Computed values

At the r2SCAN+rVV10 level, Na₂UNp₂Se₆ (C2/m, No. 12) shows a net spin moment of 0.91 μB/atom. According to DFT-r2SCAN, La₂Sc₂Ge₂O (I4/mmm, No. 139) has a net spin moment of 0.24 μB/atom. According to DFT-r2SCAN, Rb₂NpW₃O₁₂ (R3̄m, No. 166) has a net spin moment of 0.00 μB/atom. At the DFT-r2SCAN level, BaCa₂ (Fd3̄m, No. 227) shows a net spin moment of 0.00 μB/atom.